PBEsol gives a 2D sheet of GaSe a valence band maximum below the vacuum level of 5.33 eV.
PBE+D3 gives a sheet of In2Sb2Se3Te3 (space group Cm) (1 layer) (remark: doubtful) a valence band maximum below the vacuum level of 5.44 eV.